Computed values

RPBE gives volume diffusion of magnesium in molybdenum (remark: the same calculation in r2SCAN missed its lab check) an energy difference between substitutional Mg and the most stable state of Mg there of 0.00 eV and a relative energy of the substitutional Mg–vacancy pair on Mo sites, referenced to the most stable Mg state there of 2.62 eV.